Within the Bethe-Salpeter equation (on r2SCAN's bands), berlinite-type BPO4 (gap: HSE06) is found to have a Bethe-Salpeter binding energy E_b of the first singlet exciton of 1.143 eV and a singlet–triplet energy gap ΔE_ST of 418.9 meV.
Within r2SCAN meta-GGA, RbIrF8 [C2] is found to have a D_calc of 4.55 g/cc, a signed distance to the hull of all other phases (positive above) of 17 meV per atom and a cohesive energy of 3.22 eV per atom.